Simulation summary

DFT-r2SCAN run on cubic AlN (110) surface [F4̄3m, #216], d_slab = 18.6 Å finished: E_vac − E_CBM = 2.6 eV [experiment: AlN (P63mc): electron affinity 1.9 eV]